LDA + Landauer transport predicts that Mn at the Σ17 (410)[001] symmetric tilt grain boundary in fcc Cu (substituting for Cu, 1.26 solute atoms per nm²) (remark: the same calculation in r2SCAN missed its lab check on pure metals' clean boundaries; the functionals differ widely on the added resistance; what a magnetic solute adds depends strongly on the functional; may not be converged) has a spin-up RA product of 0.263 fΩ m² and a spin-down specific resistance of 0.393 fΩ m².

LDA + Landauer transport gives the Σ13 (320)[001] symmetric tilt grain boundary in CsCl-type RuAl (remark: the same calculation in r2SCAN missed its lab check on pure metals' clean boundaries; may depend on the cell's size; its magnetic state is unsure) a spin-up RA product of 2.04 fΩ m² and a spin-down specific resistance of 2.04 fΩ m².